{"formula": "Y2ScInN", "sg": "P4/mmm", "xc": "AM05", "mean atomic volume [Å³ per atom]": 20.3}
{"formula": "CH3Cl", "sg": "Cmc21", "xc": "optB88-vdW", "mean atomic volume [Å³ per atom]": 11.4}
{"formula": "TaNbW2", "sg": "Pmmm", "case": "+1.5% biaxial strain in the (001) plane", "xc": "SG4", "mean atomic volume [Å³ per atom]": 16.7}
{"formula": "AuCu2Hg", "sg": "I-4m2", "xc": "PET-MAD-S 1.6 (machine-learned potential)", "mean atomic volume [Å³ per atom]": 15.4}
{"formula": "C4H6Se4", "sg": "P21/c", "xc": "r2SCAN+D3(BJ)", "remark": "doubtful: the cell's symmetry or starting geometry may have kept it from a lower structure", "mean atomic volume [Å³ per atom]": 12.8}
{"formula": "Ca3P2", "sg": "P63/mmc", "xc": "HSE06 hybrid DFT", "mean atomic volume [Å³ per atom]": 30.8}
{"formula": "CrAu6In", "sg": "P4/mmm", "case": "ferromagnetic (110) planes stacked antiferromagnetically", "xc": "DFT (PBEsol)", "mean atomic volume [Å³ per atom]": 17.2}
{"formula": "Sc3InAlN5", "sg": "R3m", "case": "+1.5% biaxial strain in the (10-10) plane", "xc": "r2SCAN meta-GGA", "mean atomic volume [Å³ per atom]": 11.3}